According to DFT (r2SCAN), Y4Pd3Al (Pmm2) has a C44 of 32.7 GPa, a C55 of 15.5 GPa and a C66 of 41.2 GPa.